compound, symmetry, theory, result
CuCeLiP₂, No. 156, HSE06, calculated band gap 1.2 eV
In₃LaS₆, No. 11, r2SCAN, elastic constant (C11) 111 GPa; elastic constant (C12) 58.4 GPa; elastic constant (C13) 49.1 GPa; elastic constant (C22) 133 GPa; elastic constant (C23) 37.2 GPa; elastic constant (C33) 90.6 GPa
BaBiO(BO3), C2/m, HSE06, calculated least direct gap 4.62 eV; calculated band gap with spin-orbit coupling 4.02 eV; calculated least direct gap with spin-orbit coupling 4.48 eV
C₁₆H₁₁AgF₂N₃O₂P, No. 2, r2SCAN+rVV10, distance to the next valence band 0.28 eV